Sn2InAlBa4P2 (Pm) | PBEsol | average volume per atom: 34 Å3/atom
C2H4P4 (Cc) | rVV10 | hole eff. mass (directional harmonic avg.): 0.905 m0
LuIrAl (P-62m), -2.4% biaxial strain in the (0001) plane | PBEsol | computed bandgap energy: 0.0 eV
Sr4P2ClI (R-3m) | r2SCAN | density ρ: 3.679 g/cm3 | average nearest-neighbour interatomic distance: 3.106 angstrom | a: 4.482 angstrom | unit cell dimension c: 44.75 angstrom | average Sr-site bond length (first coordination sphere): 3.091 angstrom
Hf2NbGe2 (P4/mbm), on the lattice of Ti2NbGe2 | HSE06 | computed bandgap energy: 0.0 eV
FeMnSe3 (iron manganese selenide) (P2_1/m) | PBEsol | density ρ: 6.814 g/cm3 | average nearest-neighbour interatomic distance: 2.383 angstrom | a: 6.040 angstrom | b-axis lattice constant: 3.452 angstrom | unit cell dimension c: 8.326 angstrom | β angle of the conventional unit cell: 102.5 °
BaMgS2 (barium magnesium sulfide) (Pmmn) | HSE06 | average volume per atom: 25 Å3/atom
Co-Cu compound Co7Cu (Fm-3m) | r2SCAN | DOS within ~0.2 eV of EF: 0.890 states/eV per atom | DOS spin polarization near EF: -68.80 % | maximum site-projected spin moment: 1.892 μ_B
Cs4CdZnGe2 (C2/m), -1.5% biaxial strain in the (001) plane | PBEsol | average volume per atom: 38 Å3/atom
trirutile VTa2O6, (001) in-plane biaxial strain of +3% | PBEsol (remark: not the ground state) | maximum site-projected spin moment: 2.139 μ_B | total energy per atom referenced to zero strain: 21.73 meV per atom | mean biaxial stress (tension positive): 10.31 GPa
WV4C4N (R-3m), lattice fixed to that of Ti4WC4N | r2SCAN | computed bandgap energy: 0.0 eV
TaW4CrN6 (tantalum tungsten chromium nitride) (P-6m2) | PBEsol | net magnetic moment μ: 0.0 μ_B/atom
Na2SeS (P6_3mc), (10-10) in-plane biaxial strain of +1.6% | PBEsol | computed min. direct gap: 0.640 eV
Mo3CAs (Cmcm), (001) in-plane biaxial strain of +0.5% | MS1 | DOS within ~0.2 eV of EF: 0.728 states/eV per atom
BiCaSe2Br (C2/m), (001) in-plane biaxial strain of +0.75% | N12 | hole eff. mass (directional harmonic avg.): 2.138 m0
RbSbTe2 (R3m) | PBEsol | min. optical phonon freq. at Γ (imag. as negative): 56.86 cm^-1